{"formula": "ZrHf₃O₈", "sg": "C222", "xc": "DFT-PBE", "bulk modulus [GPa]": 182}
{"formula": "NaAuSe", "sg": "P4/nmm", "xc": "DFT-PBEsol", "bulk modulus [GPa]": 43}
{"formula": "Fe₃AuNi₈", "sg": "Pmmm", "xc": "EAM (force field)", "bulk modulus [GPa]": 149}
{"formula": "ScIn₂AlO₆", "sg": "R3", "xc": "MACE-MPA-0 (machine-learned potential)", "bulk modulus [GPa]": 167}
{"formula": "Li₂PtC₂", "sg": "P3̄m1", "xc": "DFT-PBE", "bulk modulus [GPa]": 66}
{"formula": "SnSi₄C₅", "sg": "I4̄m2", "xc": "MACE-MPA-0 (machine-learned potential)", "bulk modulus [GPa]": 195}
{"formula": "dimagnesium plumbide", "sg": "Fm3̄m", "xc": "DFT-PBE", "bulk modulus [GPa]": 33, "measured": "bulk modulus = 38.6 GPa"}
{"formula": "MoTaN2", "sg": "P-6m2", "xc": "PET-MAD-S 1.6 (machine-learned potential)", "bulk modulus [GPa]": 252}
{"formula": "InGaAl2S6", "sg": "R3", "xc": "MACE-MPA-0+D3(BJ) (machine-learned potential)", "bulk modulus [GPa]": 96}
{"formula": "Ni3Al4", "sg": "Cm", "xc": "MACE-MPA-0 (machine-learned potential)", "bulk modulus [GPa]": 110}
{"formula": "HgMg₃S₃Se", "sg": "P3m1", "case": "keeping the HgCd₃S₃Se lattice", "xc": "SevenNet-0 (machine-learned potential)", "bulk modulus [GPa]": 34}
{"formula": "CdMg3S2Se2", "sg": "P3m1", "case": "at 8 GPa", "xc": "DFT-PBE", "bulk modulus [GPa]": 80}